DFT results

formula, case, theory, remark, result
"gallium zinc oxide (amorphous, 1 Ga per 5 Zn)", "O atom (bonded to 1 Ga and 2 Zn at 1.82 to 1.90 Å), quenched structure 6, no defects", r2SCAN with semicore states, such values missed their lab check; a learned potential made the glass, ¹⁷O quadrupolar coupling constant C_Q 4.14 MHz
amorphous Ga-Zn oxide (Ga:Zn = 2:1), "O atom (bonded to 2 Ga and 1 Zn at 1.81 to 2.45 Å), defect-free, quenched sample 6", LAK on r2SCAN geometries, such values missed their lab check; a learned potential made the glass, ¹⁷O quadrupolar coupling constant C_Q 4.10 MHz
amorphous Ga-Zn oxide (Ga:Zn = 5:1), "O atom (bonded to 2 Ga and 1 Zn; 3.96 Å from the defect) at an O vacancy (charge 0; the missing O was bonded to 2 Ga and 1 Zn; nearest metals Ga at 1.6 Å, Ga at 1.6 Å, Zn at 2.3 Å, Ga at 2.9 Å and Ga at 3.2 Å)", r²SCAN, such values missed their lab check; a learned potential made the glass, ¹⁷O quadrupolar coupling constant C_Q 4.72 MHz; asymmetry parameter of the nuclear quadrupole interaction 0.23
amorphous In-Ga-Zn oxide (In:Ga:Zn = 1:4:1), "O atom (bonded to 3 Ga; 3.45 Å from the defect) at interstitial H (charge +1; as a hydroxyl; nearest metals Ga at 2.5 Å, Ga at 2.5 Å, Ga at 2.8 Å, Ga at 2.8 Å and In at 3.0 Å)", r²SCAN, such values missed their lab check; a learned potential made the glass, ¹⁷O quadrupolar coupling constant C_Q 6.31 MHz; asymmetry parameter of the nuclear quadrupole interaction 0.31
amorphous In-Zn oxide (In:Zn = 5:1), "O atom (bonded to 4 In at 2.11 to 2.28 Å), defect-free, quenched sample 5", r2SCAN with semicore states, such values missed their lab check; a learned potential made the glass, ¹⁷O quadrupolar coupling constant C_Q 1.88 MHz
"amorphous mixed oxide of indium, gallium and zinc in the atomic proportions 4:1:1", "O atom (bonded to 3 In and 1 Zn at 2.05 to 2.32 Å), quenched structure 7, no defects", LAK on r2SCAN geometries, such values missed their lab check; a learned potential made the glass, ¹⁷O quadrupolar coupling constant C_Q -1.41 MHz
"indium zinc oxide (amorphous, 2 In per 1 Zn)", "O atom (bonded to 3 In; 3.15 Å from the defect) at an O vacancy holding one H (charge -1; as H on metal; the missing O was bonded to 3 In; nearest metals In at 1.7 Å, In at 1.9 Å, In at 2.2 Å, In at 3.3 Å and In at 3.7 Å)", r²SCAN, "such values missed their lab check; a learned potential made the glass; it may ionize in a larger cell; metals trap two of the electrons, and in HSE06 such forms are almost never as stable as charge +1", ¹⁷O quadrupolar coupling constant C_Q 4.26 MHz; asymmetry parameter of the nuclear quadrupole interaction 0.60
"amorphous mixed oxide of indium, gallium and zinc in the atomic proportions 3:1:1", "O atom (bonded to 4 In; 3.30 Å from the defect) at an O vacancy holding one H (charge -1; as H on metal; the missing O was bonded to 2 In and 1 Ga; nearest metals In at 2.0 Å, Ga at 2.2 Å, In at 2.3 Å, In at 3.4 Å and Ga at 3.6 Å)", LAK on r2SCAN geometries, "such values missed their lab check; a learned potential made the glass; metals trap two of the electrons, and in HSE06 such forms are almost never as stable as charge +1", ¹⁷O quadrupolar coupling constant C_Q -2.02 MHz
amorphous In-Ga-Zn oxide (In:Ga:Zn = 1:2:1), "O atom (bonded to 2 In, 1 Ga and 1 Zn; to 2 In and 2 Ga without the defect; 2.42 Å from the defect) at an O vacancy (charge 0; the missing O was bonded to 1 In and 2 Zn; nearest metals Zn at 1.6 Å, In at 1.6 Å, Zn at 1.9 Å, Ga at 3.4 Å and Ga at 3.6 Å)", LAK on r2SCAN geometries, such values missed their lab check; a learned potential made the glass, ¹⁷O quadrupolar coupling constant C_Q 2.96 MHz
"amorphous mixed oxide of indium, gallium and zinc in the atomic proportions 2:3:1", "O atom (bonded to 3 Ga; 2.78 Å from the defect) at an O vacancy (charge 0; the missing O was bonded to 1 In and 2 Ga; nearest metals In at 1.3 Å, Ga at 1.8 Å, Ga at 2.4 Å, In at 3.3 Å and Zn at 3.5 Å)", r²SCAN, such values missed their lab check; a learned potential made the glass, ¹⁷O quadrupolar coupling constant C_Q 5.36 MHz; asymmetry parameter of the nuclear quadrupole interaction 0.10
"amorphous mixed oxide of indium, gallium and zinc in the atomic proportions 10:1:1", "O atom (bonded to 4 In; 3.64 Å from the defect) at interstitial H (charge -1; as a hydroxyl; nearest metals In at 2.4 Å, In at 2.7 Å, In at 2.8 Å, Ga at 2.9 Å and In at 3.4 Å)", HSE06 on r2SCAN geometries, "such values missed their lab check; a learned potential made the glass; the structure isn't a minimum in HSE06; it may ionize in a larger cell; metals trap two of the electrons, and in HSE06 such forms are almost never as stable as charge +1; includes a lasting rearrangement of the glass", ¹⁷O quadrupolar coupling constant C_Q -3.73 MHz
"indium gallium oxide (amorphous, 2 In per 1 Ga)", "O atom (bonded to 2 In and 1 Ga; 2.95 Å from the defect) at an O vacancy (charge 0; the missing O was bonded to 2 In and 2 Ga; nearest metals In at 1.7 Å, Ga at 1.7 Å, In at 2.1 Å, Ga at 2.9 Å and Ga at 3.6 Å)", HSE06 on r2SCAN geometries, such values missed their lab check; a learned potential made the glass; includes a lasting rearrangement of the glass, ¹⁷O quadrupolar coupling constant C_Q 5.39 MHz